Compound & Space group & System & Method & Remark & Result \\
\hline
SrAg2Si2 & I4/mmm & - & rSCAN & - & N(E) within ~0.4 eV of E$_F$ 0.296 states/eV per atom \\
ZnNi$_4$U & F$\bar{4}$3m & neutral point defect V$_\text{Ni}$, 24 atoms per supercell & HSEsol & - & N(E) within ~0.4 eV of E$_F$ 0.639 states/eV per atom \\
Hf2SSe3 & Pmn21 & sheet, 1 layer & LDA & doubtful: it includes the strain energy of another functional's geometry & E$_{form}$ -1.37 eV/atom \\
W2MoVO8 & Cmm2 & - & HSE & - & N(E) within ~0.4 eV of E$_F$ 0.214 states/eV per atom \\
Ni$_9$Ta$_2$Y & R$\bar{3}$m & - & r²SCAN & - & N(E) within ~0.4 eV of E$_F$ 0.986 states/eV per atom \\
TeSe$_5$ & C2 & (100)-oriented surface, 10.5 Å thick layer & rev-vdW-DF2 & - & ionization potential 5.86 eV \\
AlGaRhRuTa$_2$ & Amm2 & - & r²SCAN & - & average bond length from Ru to its 11 closest atoms 2.750 Å \\
Ag$_2$MgTeSe$_4$ & Imma & neutral point defect Se$_\text{Ag}$ (site 1 of 2), 32 atoms per supercell & r²SCAN & doubtful & N(E) within ~0.4 eV of E$_F$ 0.243 states/eV per atom \\